r²SCAN hyperfine tensor run on diamond NV⁻ (back-site Si) finished: anisotropic HFCC b of ¹³C at C1 = 25.8 MHz
r²SCAN hyperfine tensor run on +1 charge state of ClV with one tin atom in a back position in 3C-SiC strained by (−2, −2, −2)% finished: anisotropic HFCC b of ¹³C at C1 = 23.8 MHz